Computed values

DFT (PBEsol) run on HfGeN2 (P-6m2) finished: volumetric mass density = 9.454 g/cm³, average nearest-neighbor distance = 2.265 angstrom, lattice parameter a = 3.123 angstrom, length of lattice vector c = 5.803 angstrom, average nearest-neighbor distance at the 6-coordinate Ge site = 2.424 angstrom